First-principles data

Calculations on an individual Bi atom on the (100) surface of Ag with transition-state theory on r2SCAN+rVV10 (remark: this method missed its lab check on barriers) yield a rate per path of hopping in the easiest direction (25 °C) of 10 s⁻¹, a rate per path of hopping in the easiest direction (100 °C) of 1800 s⁻¹, a rate per path of hopping in the easiest direction (250 °C) of 680000 s⁻¹ and a rate per path of hopping in the easiest direction (400 °C) of 1.8e+07 s⁻¹.
Calculations on a single Ir adatom on single-layer MoS2 with its in-plane lattice constant expanded by 1.5% in both directions with transition-state theory on HSE06//r2SCAN+rVV10 with r2SCAN+rVV10's prefactor (remark: the same calculation in r2SCAN+rVV10 missed its lab check on barriers) yield a rate per path of hopping in the easiest direction (25 °C) of 7.6e-05 s⁻¹, a rate per path of hopping in the easiest direction (100 °C) of 0.17 s⁻¹, a rate per path of hopping in the easiest direction (250 °C) of 1100 s⁻¹ and a rate per path of hopping in the easiest direction (400 °C) of 150000 s⁻¹.
With transition-state theory on HSE06//r2SCAN+rVV10 with r2SCAN+rVV10's prefactor, we obtain for a single Na adatom on monolayer 1T-SnS2 (remark: the same calculation in r2SCAN+rVV10 missed its lab check on barriers; the program warned about an electronic state; may depend on the cell and k-mesh; only a scale, as the barrier is under 3 kT) a rate per path of hopping in the easiest direction (250 °C) of 2.1e+11 s⁻¹ and a rate per path of hopping in the easiest direction (400 °C) of 3.7e+11 s⁻¹.
Calculations on a single Mn atom adsorbed on the Ru(0001) surface at a biaxial tensile strain of 3% with transition-state theory on PBEsol with r2SCAN+rVV10's prefactor (remark: not checked against measurements) yield a rate per path of hopping in the easiest direction (25 °C) of 8.9e+07 s⁻¹, a rate per path of hopping in the easiest direction (100 °C) of 7e+08 s⁻¹, a rate per path of hopping in the easiest direction (250 °C) of 7.3e+09 s⁻¹ and a rate per path of hopping in the easiest direction (400 °C) of 2.7e+10 s⁻¹.
With transition-state theory on RPBE with r2SCAN+rVV10's prefactor, we obtain for an individual F atom on the (100) surface of Ir (remark: the same calculation in r2SCAN+rVV10 missed its lab check on barriers) a rate per path of hopping in the easiest direction (25 °C) of 4.9e+10 s⁻¹ and a rate per path of hopping in the easiest direction (100 °C) of 1.4e+11 s⁻¹.
Calculations on an isolated Al adatom on Cu(111) under 1.5% biaxial compressive strain with transition-state theory on r2SCAN+rVV10 (remark: not checked against measurements; only a scale, as the barrier is under 3 kT) yield a rate per path of hopping in the easiest direction (25 °C) of 4.1e+11 s⁻¹, a rate per path of hopping in the easiest direction (100 °C) of 5.9e+11 s⁻¹, a rate per path of hopping in the easiest direction (250 °C) of 9e+11 s⁻¹ and a rate per path of hopping in the easiest direction (400 °C) of 1.1e+12 s⁻¹.
Calculations on a single W adatom on graphene under 1.5% of biaxial tension with transition-state theory on rev-vdW-DF2 (remark: the same calculation in r2SCAN+rVV10 missed its lab check on barriers; relaxed in another spin state, of nearly the same energy; assumes that the spin changes freely along the path; functionals disagree on its spin; the prefactor is assumed, and may be tenfold off; only a scale, as the barrier is under 3 kT) yield a rate per path of hopping in the easiest direction (400 °C) of 9.9e+11 s⁻¹.